Computed values

Calculations on Sc5Cu2Sb (I4/mcm) with PBEsol yield a shear modulus of 30 GPa and a Young's modulus of 79 GPa.
With r2SCAN+rVV10, we obtain for MgPr2Sb4 (P-4m2, no. 115) a shear modulus of 32 GPa and a Young's modulus of 81 GPa.
With r2SCANh, we obtain for Mg15Zn8GeSe16S8 (P1) a theoretical band gap of 2.5 eV.
Calculations on GaPd4Si(130) surface (Pmc2_1, no. 26) with r²SCAN yield a work function of 4.8 eV.
Calculations on scheelite-type MoSrO4 with r²SCAN yield a depth of the self-trapped electron's level of 1.76 eV, an electron self-trapping energy of 0.76 eV and a self-trapping energy of an electron on a metal or metalloid of 0.76 eV.
With r²SCAN, we obtain for TaGe2 (P6222) a bulk modulus of 163 GPa.
Calculations on AuBi3Se2 (P-3m1, no. 164) with r²SCAN yield a density of 9.55 g/cm³, an energy above competing phases of 26 meV/atom, a cohesive energy of 2.77 eV/atom and a states at Fermi level of 0.37 per eV per atom.
Calculations on the (100) surface of Ta3Ru5B2 (P4/mbm) with r²SCAN yield an adsorption energy of F by r2SCAN of -2.169 eV.